DFT results

formula  space group  case  theory  remark  result
ordered Mg0.25Zn0.5Hg0.25Te  I-4  -  PBEsol  -  effective mass of electrons 0.08 m0
HfTi2N (100)  Cmmm  film thickness 11.4 Å  PBEsol  -  vacuum work function 4.21 eV
Y3TiO6  R3  -  PBEsol  -  excess enthalpy over a mechanical mixture of R-3c Ti2O3 and R-3c Y2O3 78.17 meV per atom; ν_VRH 0.371; longitudinal wave velocity of the polycrystalline aggregate 6.410 km s⁻¹; transverse acoustic velocity v_T in polycrystalline form 2.904 km s⁻¹; θ_D from elastic constants 413.3 K
FeRh2Al8 (001)  Immm  film thickness 10.7 Å  r²SCAN  not the ground state  total magnetic moment per atom 0.09 μ_B/atom